DFT results

NiAl2 (I4/mcm) | HISS | V/N: 13.6 A^3/atom
YTiRu2 (P4/mmm) | HSE06 | V/N: 16.7 A^3/atom
InMnVH6 (P312) | PBEsol | V/N: 9.9 A^3/atom
GaAl2B2N5 (R3m), -2.25% biaxial strain in the (0001) plane | PET-OMat-S (machine-learned potential) | V/N: 8.7 A^3/atom
CuPt-ordered In0.5Al0.5P (R3m), P = 1.5 GPa | PBEsol+D3(BJ) | V/N: 22.2 A^3/atom
Mo2Ru3Ir2Rh (Amm2) | PBEsol | V/N: 13.9 A^3/atom
GaAl3N3P (Amm2), -1.5% uniaxial strain parallel to [010] | r2SCAN | V/N: 12.6 A^3/atom
ScAsO4 (P2/c) | SevenNet-l3i5+D3(BJ) (machine-learned potential) | V/N: 10.5 A^3/atom